At the PBEsol on r2SCAN geometries level, tin impurity atoms dissolved in Mo₃Si (space group #223) (Δμ_i ≤ 0 and vacancy E_f ≥ 0 as the only bounds on the rich limits, no limits from other compounds) (remark: the same calculation in r2SCAN missed its lab check; this route is in doubt) shows an equilibrium activation energy of diffusion by Mo vacancies, from its most stable site (Mo-rich) of 7.07 eV and an equilibrium activation energy of diffusion by Mo vacancies, from its most stable site (Si-rich) of 4.60 eV.
According to PBEsol on r2SCAN geometries, dissolved V in MoSi2 (space group I4/mmm) (rich limits set by the pure elements or spontaneous vacancies, ignoring other compounds) (remark: the same calculation in r2SCAN missed its lab check; may not be converged with the cell's size; this route is in doubt) has an equilibrium activation energy of diffusion by Mo vacancies, from its most stable site (Mo-rich) of 10.04 eV and an equilibrium activation energy of diffusion by Mo vacancies, from its most stable site (Si-rich) of 8.23 eV.